SrCuTeF (space group P4/nmm) by HSE06 -> magnetic moment 0.0 μB/atom
tetragonal PbF3 (space group P4_2/mcm, No. 132) by r2SCAN -> calculated band gap 2.4 eV
tetragonal ordered Mg0.25Zn0.75Se (space group I-42m, No. 121) by HSE06 -> calculated band gap 2.6 eV
triclinic ordered ReTe1.5S0.5 (space group P-1, No. 2) by HSE06 -> calculated least direct gap 1.32 eV
orthorhombic TiFeCsO4 (space group Ima2, No. 46) by r2SCAN -> volume 19 Å³/atom
rhombohedral RuTlF6 (space group R-3, No. 148) by r2SCAN -> magnetic moment 0.0 μB/atom
rhombohedral AlScLa2O6 (space group R32, No. 155) by r2SCAN -> magnetic moment 0.0 μB/atom
tetragonal Hf2SrBa2O7 (space group I4/mmm, No. 139) by r²SCANh -> volume 15 Å³/atom
trigonal BiTeF (space group P3m1, No. 156) by r²SCAN+D4 -> density 7.83 g/cm³, energy above competing phases 92 meV/atom
hexagonal AgMg5 (space group P-62m, No. 189) by r2SCAN -> magnetic moment 0.0 μB/atom
L12 Ni3Pt (space group Pm-3m) by r2SCAN -> volume 12 Å³/atom
cubic AgLiS (space group F-43m, No. 216) by r²SCAN+rVV10 -> volume 18 Å³/atom
monoclinic SnCs4F6 (space group Cm, No. 8) by HSE06 -> calculated least direct gap 4.77 eV
tetragonal BeFe (space group P4/mmm, No. 123) by r2SCAN -> density 5.62 g/cm³, energy above competing phases 78 meV/atom, cohesive energy 4.33 eV/atom, states at Fermi level 0.40 per eV per atom
RbAgF5 (space group P21) by r²SCAN+rVV10 -> magnetic moment 0.0 μB/atom
tetragonal ZrGdSb (space group I4/mmm, No. 139) by r2SCAN -> volume 26 Å³/atom
orthorhombic SnInCsCl6 (space group Pna2_1, No. 33) by HSEsol -> calculated band gap 4.1 eV
triclinic Cr2Mn3LiO8 (space group P1, No. 1) by r²SCAN+U (remark: the magnetic order is undecided) -> magnetic moment 0.6 μB/atom
orthorhombic Cd2Tl2ICl5 (space group Imm2, No. 44) by r²SCAN+rVV10 -> magnetic moment 0.0 μB/atom
cubic caesium cadmium chloride (space group Pm-3m, No. 221) by r²SCAN+rVV10 -> density 4.11 g/cm³, energy above competing phases -13 meV/atom, cohesive energy 3.07 eV/atom [experiment: CsCdCl3 (P63/mmc): density = 3.96 g/cm³ (single crystal, measured density)]
tetragonal WCs2I6 (space group I4/mmm, No. 139) by r²SCAN+rVV10 -> density 5.39 g/cm³, energy above competing phases -9 meV/atom, cohesive energy 2.98 eV/atom
hexagonal Al3Y2Li (space group P6_3/mmc, No. 194) by r2SCAN -> magnetic moment 0.0 μB/atom
orthorhombic Ni2LaH7 (space group Amm2, No. 38) by r2SCAN -> magnetic moment 0.0 μB/atom
trigonal Ta4Rb2O11 (space group P-3m1, No. 164) by r2SCAN -> magnetic moment 0.0 μB/atom
cubic RhScSe (space group F-43m, No. 216) by r²SCAN+rVV10 -> bulk modulus 129 GPa
Cs4RhSbCl12 (space group P4/mmm) by r²SCAN+rVV10 -> density 3.72 g/cm³, energy above competing phases -29 meV/atom, cohesive energy 3.19 eV/atom
orthorhombic Rb4N8I2 (space group Amm2, No. 38) by r²SCAN+rVV10 -> volume 24 Å³/atom
trigonal Ga2NiLi3 (space group P-3m1, No. 164) by r2SCAN -> magnetic moment 0.0 μB/atom
cubic Tc2RbCsBr6 (space group Fm-3m, No. 225) by r2SCAN -> density 4.45 g/cm³, energy above competing phases 233 meV/atom, cohesive energy 3.17 eV/atom
orthorhombic ZrPbS3 (space group Pnma, No. 62) by r2SCAN -> calculated band gap 1.6 eV
tetragonal CuZrSiP (space group P4/nmm, No. 129) by r2SCAN -> shear modulus 96 GPa, Young's modulus 237 GPa
monoclinic CeLi8C (space group C2/m, No. 12) by r2SCAN -> volume 21 Å³/atom